formula, space group, method, reflectivity (450 nm) [%], reflectivity (550 nm) [%], reflectivity (633 nm) [%], reflectivity (650 nm) [%]
tetragonal Sc5RhAg4, "P4/mmm, No. 123", r²SCAN, 34, 33, 46, 48
MgIrCuIn, F-43m, r²SCAN, 40, 51, 60, 63
Sc3CuZn2, P4/mmm, r²SCAN, 43, 44, 46, 46
tetragonal SrPtN, "P42/mmc, No. 131", r²SCAN, 23, 33, 50, 53
tetragonal LaRhSbO, "P4/nmm, No. 129", r²SCAN, 34, 41, 41, 40
tetragonal BaRhIrGa2, "I-4m2, No. 119", r²SCAN, 49, 50, 52, 52
tetragonal Pd7InP2, "I4/mmm, No. 139", r²SCAN, 49, 59, 62, 62
orthorhombic La2Al, "Pnma, No. 62", r²SCAN, 63, 63, 62, 62